First-principles data

When Ti2MoMn3 (space group P4/mmm) is calculated with r2SCAN meta-GGA (remark: without LO-TO splitting), the highest zone-center phonon is 322 cm⁻¹. We ran r2SCAN-L on Zr on the La site (Zr_La) in LaAg2Al3 (space group P6/mmm) (sublattice concentration 1/9) (remark: doubtful: it includes the strain energy of another functional's geometry) and found that its substitution energy is 1.8 eV. We ran r2SCAN+D4 on Cu5Si (space group P-62m) and found that its density of states within about 0.4 eV of the Fermi level is 0.308 states/eV per atom. We ran PET-OMat-S (machine-learned potential) on Hf3ZrNi6 (space group Cm) and found that its volume is 15 Å³ per atom. When a 2D sheet of alpha-MgCl2 (space group R-3m) (1-layer-thick film) is calculated with PBEsol+D3, the electron affinity is 2.1 eV. When the (11-20) surface of MoCoNi (space group P3m1) (6.5 Å film) is calculated with DFT (PBEsol), the work function is 4.3 eV. When Pb4SnSeTe4 (space group I4mm) is calculated with vdW-DF3-opt1 (remark: doubtful: it includes the strain energy of another functional's geometry), the formation energy is -0.4 eV per atom. When W on the Mo site (W_Mo) in MoPt2Si3 (space group Pmc2_1) (sublattice concentration 1/4) is calculated with PBEsol+DMFT, the largest lasting moment of a d shell in the paramagnet is 0.061 μB and the largest instantaneous moment of a d shell is 1.678 μB.